Crystal & Space group & Case & Theory & Magnetic moment [μB/atom] \\
\hline
Fe2CoPd & P4/mmm & (001) in-plane biaxial strain of -1.5% & DFT (PBEsol) & 1.91 \\
WVS2Se2 & P3m1 & (0001) in-plane biaxial strain of -2% & PBE+rVV10L & 0.13 \\
Na2Mn2AsSb & P4mm & +2.4% uniaxial strain along [110], other dimensions held & DFT (PBEsol) & 0.00 \\
NiPt6Ge & P4/mmm & - & DFT (PBEsol) & 0.00 \\